We ran r²SCAN on a 2D sheet of ZrSn2S5Se [No. 8] (2-layer stack) and found that its calculated minimum vertical band gap is 1.195 eV.
We ran r²SCAN on a neutral I vacancy (3-fold site) in vacancy-ordered double perovskite Rb2TeI6 [P4/mnc] (36-atom cell) and found that its total spin moment ms of the cell is 1 μB and its highest spin magnetic moment among all atomic sites is 0.388 μB.